First-principles data

rubidium cadmium tin chloride (Rb₂CdSnCl₆) in R-3 by SevenNet-l3i5 (machine-learned potential) => formation energy -1.48 eV atom⁻¹